Calculated properties

Formula & Symmetry & Case & Method & Remark & Result \\
\hline
orthorhombic IrGaGe2 & Cmcm & (110) surface, 10.7 Å thick & SevenNet-0 (machine-learned potential) & - & surface energy σ 0.89 J/m2 \\
Ir4Pt4Cu5Ni & P1 & - & PET-OMat-S (machine-learned potential) & - & heat of formation 0.02 eV per atom \\
CsSrF3 & P4/mbm & neutral F vacancy (4-fold site), 40-atom cell, from the pure elements & DFT (r2SCAN) & - & E_f 6.56 eV \\
Ru3B & Cmcm & - & hybrid DFT (HSE06) & - & calculated bandgap 0.00 eV \\
trigonal MgRh2Zn3Si2 & P3m1 & Si-site As (As_Si) (site 1 of 2), substitution level 1/8 & PET-OMat-S (machine-learned potential) & - & substitution energy E_sub 0.60 eV \\
Ni3Sb & I4/mmm & - & DFT (r2SCAN) & - & unit cell dimension a 3.675 Å; cell parameter along the c axis 14.91 Å; theoretical density 9.828 g/cm³; average nearest-neighbor distance 2.555 Å; minimum distance between any two atoms 2.542 Å \\
diyttrium carbide electride & - & neutral interstitial O (O_i), 36-atom supercell, C-rich conditions & hybrid DFT (HSE06) & doubtful: it includes the strain energy of another functional's geometry & E_f -5.83 eV \\
VCu5Al2 & Pmmm & neutral Cu vacancy (next to 4 Al, 2 Cu and 2 V), 32-atom cell & DFT (r2SCAN) & - & electronic DOS in a window of about ±0.4 eV centered on the Fermi energy 0.326 states/eV per atom; net magnetic moment of the simulation cell (spin only) 0.000 Bohr magnetons; largest on-site spin moment 2.157 Bohr magnetons \\
tetragonal ditungsten boride & I4/mcm & W-site Fe (Fe_W), 6.25% Fe-doped & DFT (LDA) & - & electronic DOS in a window of about ±0.4 eV centered on the Fermi energy 0.564 states/eV per atom; spin polarization around the Fermi energy -5.63 %; net magnetic moment of the simulation cell (spin only) 0.787 Bohr magnetons; largest on-site spin moment 0.830 Bohr magnetons \\
monoclinic TiMnSe4 & C2/m & 2D form, 2 monolayers & vdW-DF2 & - & net spin moment 0.47 μB/atom \\
Zn4SSe3 & Amm2 & Te substituting for S, 25% Te & hybrid DFT (HSE06) & - & unit cell dimension a 4.014 Å; length of lattice vector b 8.033 Å; cell parameter along the c axis 11.34 Å; average distance from the impurity site to the 4 nearest atoms 2.612 Å; relative change in mean atomic volume 2.353 % \\
NbTi2SnS8 & C2 & In substituting for Ti (site 1 of 2), 1 in 8 & MACE-MPA-0 (machine-learned potential) & doubtful: it includes the strain energy of another functional's geometry & substitution energy E_sub 2.68 eV \\
trigonal Mg6Ir2Ag & P-3m1 & (10-10) surface, 7.9 Å thick & r2SCAN+rVV10 & doubtful & electronic DOS in a window of about ±0.2 eV centered on the Fermi energy 0.404 states/eV per atom \\
LaYIrGa & - & (010) surface slab, ~10 Å thick, indexed on the ordered crystal's axes, outermost Ga replaced by Sn & HISS+SOC & - & vacuum work function 3.16 eV \\
Fe4Zn3 & I4/mmm & - & PBEsol+DMFT & - & calculated bandgap 0.00 eV \\
trigonal Pt7Au2 & P-31m & (0001) surface, 6.9 Å thick & DFT (r2SCAN) & - & average nearest-neighbor distance 2.763 Å; film thickness (nucleus to nucleus) 4.674 Å; minimum distance between any two atoms 2.741 Å \\
Pd2AuZn3 & P4/mmm & neutral Pd-on-Au antisite, 24-atom cell & DFT (r2SCAN) & - & electronic DOS in a window of about ±0.4 eV centered on the Fermi energy 0.290 states/eV per atom \\
tetragonal Sr2Ir3AgSn4 & P-4m2 & neutral Ag on the Sn site (Ag_Sn) (site 1 of 3), pure-element reservoirs, 30-atom supercell & DFT (r2SCAN) & - & E_f 1.46 eV \\
Hf2ZrSiC4 & P3m1 & - & hybrid DFT (HSE06) & - & unit cell dimension a 3.506 Å; cell parameter along the c axis 10.96 Å \\
hexagonal Sr2CuZn2Sb3 & P63/mmc & neutral Zn interstitial (Zn_i), pure-element reservoirs, 48-atom supercell & hybrid DFT (HSE06) & doubtful: it includes the strain energy of another functional's geometry & E_f 1.41 eV \\
Nb3MoN4 & P-6m2 & - & DFT (r2SCAN) & - & unit cell dimension a 2.954 Å; cell parameter along the c axis 11.12 Å \\
V12Pt3As & Pmmm & - & HISS & doubtful: the average over energy may be far from the value at the Fermi level itself, and can even change the other way & electronic DOS in a window of about ±0.4 eV centered on the Fermi energy 0.534 states/eV per atom \\
orthorhombic MnAl2 & Fddd & (010) surface, 9.8 Å thick & DFT-PBEsol & - & surface energy σ 2.26 J/m2 \\
Mo2CoB2 & - & (100) surface slab, thickness t ≈ 11 Å & hybrid DFT (HSE06) & - & calculated bandgap 0.00 eV \\
monoclinic PbCdBr2I2 & C2/m & 2D form, 3 monolayers & PBEsol+D3(BJ) & - & electron effective mass m* 0.39 mₑ \\
trigonal Mg6Rh2Pd & P-3m1 & (10-10) surface, 7.8 Å thick & WC & - & vacuum work function 3.39 eV \\
orthorhombic In4AlPSb4 & Imm2 & (010) surface, 11.2 Å thick & HLE17 & - & valence band maximum below the vacuum level 5.56 eV \\
monoclinic VPd2NiGe2 & P21/m & (100) surface, 12.4 Å thick & hybrid DFT (HSE06) & - & calculated bandgap 0.00 eV \\
monoclinic Ga3SiCN3 & Pm & neutral C-site vacancy (V_C), pure-element reservoirs, 32-atom supercell & PET-OMat-S+D3(BJ) (machine-learned potential) & - & E_f 3.45 eV \\
PdAl3 & Pnma & (100) surface, 13.4 Å film & r2SCAN+D3(BJ) & - & surface energy σ 1.78 J/m2 \\
MnNi2Al3 & - & (110) surface slab, ~8 Å thick, outermost Al replaced by Zn & DFT (LDA) & doubtful & spin polarization around the Fermi energy -12.22 % \\
monoclinic HfTiS4 & C2/m & - & r2SCAN+rVV10 & - & calculated smallest direct gap 0.573 eV \\